formula, symmetry, case, method, remark, mean electron mass [electron masses], lab value
alpha-cristobalite silicon dioxide, P41212, -, r2SCAN+rVV10, -, 0.51, "SiO2 (amorphous): electron mass = 0.5 m_e (film, tunnelling effective mass, thermally grown thin oxide, Fowler-Nordheim tunnelling)"
ZnPdLa4O8, C2/m, -, DFT-r2SCAN, doubtful, 0.62, -
ordered CdSe0.75Te0.25, Cm, shear strain of +1.12% between the [010] and [100] directions, WC, -, 0.05, -
PbHfBa2O6, P4/mmm, -, AM05+U, doubtful: the gap is so narrow that the bands may be inverted, 0.16, -
ordered Sn0.5Si0.5O2, I-4m2, -, DFT (LDA), -, 0.32, -
ordered Ge0.5Si0.5O2, P21, shear strain of +2.25% between the [001] and [010] directions, DFT-PBEsol, -, 0.67, -
Ba2MgBr6, P-3m1, -, BLYP+D3(BJ), -, 0.47, -
beta-sodium disulfide, -, -, DFT-PBE, -, 0.51, -
Sn3GeSe8, P2/m, -, r2SCAN+D3(BJ), doubtful: the gap is so narrow that the bands may be inverted, 0.33, -
PbCdTe2, R3m, -, DFT-PBE, -, 0.43, -
AlB2N3, Cmc21, (010)-plane biaxial strain: +1.6%, DFT-r2SCAN, -, 0.89, -
Al2GaP3, P3m1, (11-20)-plane biaxial strain: -1.5%, DFT (LDA), -, 0.34, -
ordered Cd0.2Zn0.8O, Cm, -, vdW-DF, -, 0.14, -
SnSi2O6, C222, -, SCAN, -, 0.62, -
InSc6YN8, C2/m, at p = 12 GPa, DFT-PBE, -, 0.26, -
Zr2LaNaO6, I-42m, -, rev-vdW-DF2, -, 1.29, -
TiSi3O8, P3, at p = 1.5 GPa, DFT-PBEsol, doubtful, 3.49, -
ordered Zn0.5Cd0.5Ga0.5Al1.5O4, R3m, -, DFT-PBEsol, -, 0.30, -
PbGeSi2O8, C2/m, -, DFT (LDA), -, 0.26, -
Sn2ZrBa3O9, P4/mmm, (001)-plane biaxial strain: -1.2%, DFT-PBEsol, -, 0.22, -
α-iron trifluoride, -, -, DFT-PBEsol, doubtful, 5.15, -
rock-salt CaS, Fm-3m, +1.5% biaxial strain in the (001) plane, DFT-PBE, doubtful, 0.44, -
Cu3TaAs2I2, Cc, -, DFT-PBEsol, -, 1.28, -
ZnSnTe2, -, 2D sheet, DFT-PBEsol, -, 0.30, -
Na2PdC2, P-3m1, -1% biaxial strain in the (0001) plane, DFT-PBE, -, 0.23, -
ScYAl2O6, P4/mmm, -, DFT-r2SCAN, -, 0.74, -
TiZrPbSnO6, Pmm2, -, DFT-PBEsol, doubtful: the result may have an error that comes from the set-up or the analysis, 0.49, -
ordered Mg0.5Zn0.5O, Cm, +1.2% [010] uniaxial strain, DFT-PBE, -, 0.26, -
TiZrHfPb3O9, P3m1, "(0001) plane strained biaxially by +2%, remaining dimensions unchanged", DFT-r2SCAN, doubtful, 0.93, -
InGaAlP3, Cm, -4.5% uniaxial strain along [010], DFT-PBE, doubtful, 0.38, -
Cd5S3Se2, R3m, "+1.5% uniaxial strain along [0001], other dimensions held", PBE+D4, -, 0.09, -
delafossite CuRhO2, R-3m, +1.6% uniaxial strain along [1-100], DFT-r2SCAN, doubtful, 0.57, -